Calculated properties

| compound | system | method | remark | Si-Cl separation at the saddle point (bond formed in the reaction) [Å] | Si-O separation at the saddle point (bond broken in the reaction) [Å] | lower bound on the barrier's imaginary frequency along the reaction coordinate at the transition state [cm⁻¹] |
|---|---|---|---|---|---|---|
| a-SiO2 with an areal fluorine density of 4.1×10¹⁴ cm⁻² | etch step (*O)SiF3 + Cl(g) → *O• + SiClF3(g) (Cl• breaking the last Si-O back bond, from the Si side; once the site has reacted with 1 HF), initial Si site coordination: 3 F at 1.56/1.56/1.57 Å + 1 O at 1.60 Å, A_cell = 1.45 nm² | r²SCAN+rVV10 | one patch of a glass that a learned potential made; one site of one small amorphous model; the surface is metastable, as it has a lower form | 2.07 | 2.27 | 97 |